Calculated properties

Al1 B2 Mn2 Pt1 Rh4 (Pmc21); r²SCAN; crystal density 10.06 g/cm3; E_hull (compound itself excluded from the hull) 32 meV per atom; cohesion energy 5.64 eV per atom; Fermi-level density of states 0.18 per eV per atom
F4 Rb2 V1 (I4/mmm); r2SCAN+U; crystal density 4.10 g/cm3; E_hull (compound itself excluded from the hull) -7 meV per atom
Ag2 Al2 Mg1 Tm1 (C2221); r²SCAN; crystal density 6.79 g/cm3; E_hull (compound itself excluded from the hull) 91 meV per atom; Fermi-level density of states 0.38 per eV per atom
Br6 Cs1 Sb1 (R-3); r²SCAN; crystal density 4.22 g/cm3; E_hull (compound itself excluded from the hull) 19 meV per atom; cohesion energy 2.32 eV per atom
B1 O4 Ti2 (Fd-3m); PBE; crystal density 4.62 g/cm3; E_hull (compound itself excluded from the hull) 180 meV per atom; cohesion energy 6.71 eV per atom; Fermi-level density of states 0.55 per eV per atom
Cd1 Pr1 Sb2 (P4/nmm); r2SCAN+rVV10; crystal density 7.57 g/cm3; E_hull (compound itself excluded from the hull) 54 meV per atom; Fermi-level density of states 0.58 per eV per atom
Br5 Cs4 K1 (R-3m); r²SCAN; crystal density 3.49 g/cm3; E_hull (compound itself excluded from the hull) 13 meV per atom; cohesion energy 3.03 eV per atom
C3 K2 Mg2 O9 (R32); r2SCAN+rVV10; crystal density 2.89 g/cm3; cohesion energy 5.51 eV per atom
Cl2 I1 Sb1 (P21/m); r2SCAN+rVV10; crystal density 4.09 g/cm3; E_hull (compound itself excluded from the hull) 24 meV per atom; cohesion energy 2.55 eV per atom
Mg1 O4 V2 (Ama2); r2SCAN+U; crystal density 4.68 g/cm3; E_hull (compound itself excluded from the hull) 63 meV per atom [expt.: Mg1 O4 V2 (spinel, Fd-3m): density 4.246 g/cm³ (X-ray density)]
Al1 F6 H3 (P6322); PBE; crystal density 1.96 g/cm3; E_hull (compound itself excluded from the hull) -7 meV per atom; cohesion energy 4.05 eV per atom
Cu2 Fe1 S6 (Pnnm); PBE; crystal density 4.39 g/cm3; E_hull (compound itself excluded from the hull) 55 meV per atom; cohesion energy 3.58 eV per atom; Fermi-level density of states 0.49 per eV per atom
LuIr4B4 (P42/n); r²SCAN; crystal density 14.46 g/cm3; cohesion energy 6.98 eV per atom; Fermi-level density of states 0.23 per eV per atom
P2 S8 Sr3 (P-3m1); r2SCAN+rVV10; crystal density 3.17 g/cm3; E_hull (compound itself excluded from the hull) 46 meV per atom; cohesion energy 4.27 eV per atom
Cd5 La1 Sb4 (P-3m1); r²SCAN; crystal density 6.76 g/cm3; E_hull (compound itself excluded from the hull) 41 meV per atom; cohesion energy 2.29 eV per atom; Fermi-level density of states 0.25 per eV per atom
zeta-Nb4C3; r²SCAN; crystal density 7.74 g/cm3; E_hull (compound itself excluded from the hull) 27 meV per atom; cohesion energy 7.59 eV per atom; Fermi-level density of states 0.26 per eV per atom
LaPd3Be (Pm-3m); PBE; crystal density 8.69 g/cm3; E_hull (compound itself excluded from the hull) 80 meV per atom; cohesion energy 4.47 eV per atom; Fermi-level density of states 0.85 per eV per atom
K6 Te4 Ti1 (Pmn21); r²SCAN; crystal density 2.93 g/cm3; E_hull (compound itself excluded from the hull) 88 meV per atom; cohesion energy 2.79 eV per atom
Cr2 O4 Pd1 (I41/amd); r²SCAN; crystal density 5.93 g/cm3; E_hull (compound itself excluded from the hull) 181 meV per atom; cohesion energy 4.93 eV per atom; Fermi-level density of states 0.26 per eV per atom
Bi1 Eu1 O4 (C2/c); r2SCAN+rVV10; crystal density 8.73 g/cm3; E_hull (compound itself excluded from the hull) 14 meV per atom; cohesion energy 4.71 eV per atom
IrPSe (P213); r2SCAN+rVV10; crystal density 10.21 g/cm3; E_hull (compound itself excluded from the hull) 17 meV per atom; cohesion energy 5.36 eV per atom [expt.: density 10.3 g/cm³ (pyrite type, 298 K, ordered, X-ray density)]
Ca4 Mn3 O12 Sn1 (P21/c); r2SCAN+U; crystal density 4.85 g/cm3; E_hull (compound itself excluded from the hull) 31 meV per atom
Co2 Cs1 F7 (Pmma); r2SCAN+U; crystal density 4.25 g/cm3; E_hull (compound itself excluded from the hull) 13 meV per atom
quicklime (P42/mnm); r²SCAN; crystal density 2.54 g/cm3; E_hull (compound itself excluded from the hull) 223 meV per atom [expt.: CaO (cubic, Fm-3m): density 3300 kg/m³ (293 K)]
Cu1 Si3 Y2 (Pmm2); r²SCAN; crystal density 4.82 g/cm3; cohesion energy 5.12 eV per atom; Fermi-level density of states 0.39 per eV per atom
HfSCl (Pmmn), no spin; r2SCAN+rVV10; crystal density 6.29 g/cm3; cohesion energy 5.60 eV per atom; Fermi-level density of states 0.332 per eV per atom
tricobalt phosphide (Cmcm); r²SCAN; crystal density 7.69 g/cm3; cohesion energy 4.63 eV per atom; Fermi-level density of states 0.441 per eV per atom
Ba1 O6 Sn1 Sr1 Zr1 (F-43m); r²SCAN; crystal density 6.24 g/cm3; E_hull (compound itself excluded from the hull) 20 meV per atom; cohesion energy 6.02 eV per atom
Ag4 In1 La2 Mg1 (P4/mmm); r²SCAN; crystal density 7.49 g/cm3; cohesion energy 3.25 eV per atom; Fermi-level density of states 0.69 per eV per atom
cobalt(II) oxide (P63/mmc); HSE06+D3; crystal density 6.60 g/cm3 [expt.: CoO (rock salt, Fm-3m): density 6.438 g/cm³ (299 K, X-ray density)]
B3 Co1 Mo4 (I4/mcm); PBE; crystal density 8.91 g/cm3; E_hull (compound itself excluded from the hull) 39 meV per atom; cohesion energy 6.53 eV per atom; Fermi-level density of states 0.43 per eV per atom
Mg2Ti3NbSn2 (Pmm2); r²SCAN; crystal density 5.74 g/cm3; cohesion energy 3.97 eV per atom; Fermi-level density of states 0.70 per eV per atom